First-principles data

compound	space group	case	theory	remark	result
bare TiSi2 (001) substrate (C54 phase)	-	C atom (bonded to N and 3 C; C-N 1.44 Å, C-C 1.54 Å) of intact adsorbed W(NtBu)2(NMe2)2, areal coverage of 0.64 per square nanometer	RPBE ΔSCF on r²SCAN+rVV10 geometries	its lab check passed, but had no case like this; the thin slab distorts; the surface is metastable, as it has a lower form; partly dissociated, with a bond stretched by over 18%; a bond of the surface opens	C 1s core-level binding energy relative to EF (calibrated against one experimental peak) 286.22 eV
isolated Na adatom on Cu(111)	-	-	DFT (PBEsol)	the same calculation in r2SCAN+rVV10 missed its lab check on metal adatoms	energy of adsorption from the free atom (negative for stable adsorption) -2.207 eV
h-BN	P63/mmc	Si_B–C_N, at the measured lattice, charge 0, atom: C with 2 B at 1.47 Å and 1 Si at 1.64 Å, part of the defect	DFT (r2SCAN)	-	ground-state partial charge on carbon from Bader analysis -2.57 e
ZnTe (F-43m) with 6.25% of the Te atoms replaced by As (1.1×10²¹ cm⁻³)	-	periodically repeated neutral impurity, at the pure host's r2SCAN+rVV10 lattice constants, SOC not included	HSE06 on r²SCAN geometries	this method missed its lab check	theoretical change in the gap between the host-like VBM and CBM on doping -0.128 eV
the gas-phase protolysis SiCl(CH3)3 + CH3C(O)OH → Si(CH3)3(OC(CH3)(O)) + HCl	-	-	PW6B95-D3(BJ)//ωB97X-D3(BJ)	-	ΔrH(298 K) 7.7 kJ mol⁻¹
a-GaZnO (Ga:Zn = 2:1)	-	O atom (bonded to 3 Ga; to 2 Ga and 1 Zn without the defect; 2.98 Å from the defect) at an O vacancy holding two H (charge +2; as one H on metal and a hydroxyl; the missing O was bonded to 2 Ga and 1 Zn; nearest metals Ga at 1.7 Å, Zn at 2.0 Å, Ga at 2.5 Å, Zn at 2.9 Å and Ga at 3.1 Å)	DFT (r2SCAN)	such values missed their lab check; a learned potential made the glass; includes a lasting rearrangement of the glass	¹⁷O NMR quadrupolar coupling parameter C_Q 5.10 MHz; quadrupolar asymmetry 0.29
V_O–N complex near the a-SiO2/a-InGaZnO4 interface	-	a-SiO2 side of interface 1, d = 0.3 Å	hybrid DFT (HSE06)	one site in one model; a nearby site is lower; a lower state of another sort isn't counted; the passivant doesn't stay bonded at the defect; includes a wider rearrangement of the stack; an unsure charge correction; its depth differs with its charge; not checked against measurements	passivation reaction energy referenced to N2 molecules, with the Fermi level at mid-gap of amorphous InGaZnO4 (negative = exothermic) -0.01 eV; passivation energy relative to NH3 less 3/2 H2, EF at midgap of amorphous InGaZnO4 (negative if exothermic) 1.10 eV
reaction Si2Cl6* → 2 SiCl3* on Ni-terminated δ-Ni2Si(100) (axes b < a < c) precovered with 13.4 Si per nm²	-	slab area 1.05 × 10⁻¹⁴ cm² per cell	harmonic transition-state theory on r²SCAN+rVV10//rev-vdW-DF2	the same calculation in rev-vdW-DF2 missed its lab check on clean surfaces' barriers; a lower path, on which other bonds change too, may exist; only an estimate, as no saddle converged	log10 of the forward rate coefficient in s⁻¹ at 200 °C 2.9; log10 of the forward rate coefficient in s⁻¹ at 300 °C 4.6; log10 of the forward rate coefficient in s⁻¹ at 400 °C 5.8; log10 of the fraction of gas-phase collisions with the surface that lead to reaction at 300 °C -7.5